Simulation summary

At the r2SCAN+rVV10 level, monoclinic ScHO (P21/c, monoclinic) shows a cell volume per atom of 11.0 Å³ per atom. At the r2SCAN level, monoclinic MgSrLiNaF6 (P21, monoclinic) shows a cell volume per atom of 11.8 Å³ per atom.